{"compound": "orthorhombic Lu₂Ir₃Al₉", "space_group": "No. 63", "system": "(110) surface plane", "method": "DFT-r2SCAN", "E_surf [J/m²]": 1.76}
{"compound": "rhombohedral Rb₂Sc₂Te₃S", "space_group": "No. 160", "system": "(112̄0) surface plane", "method": "r2SCAN+rVV10", "E_surf [J/m²]": 0.48}